According to rVV10, TaPt2S3Te2Se (No. 8) has a calculated band gap E_g of 0.00 eV.
At the mBEEF level, stannite-type Cu2HgGeTe4 shows a formation energy from the elements of -0.18 eV/atom.
According to r2SCAN, IrNi (P4/mmm) has an intrinsic resistivity at 300 K of 7.9 μΩ cm.
At the LDA level, MnGa (No. 198) shows a D(E) averaged from about 0.2 eV below to about 0.2 eV above E_F of 1.070 states/eV per atom, a spin polarisation of the electronic states near the Fermi level of -24.51 % and a maximum local spin moment of 2.501 μB.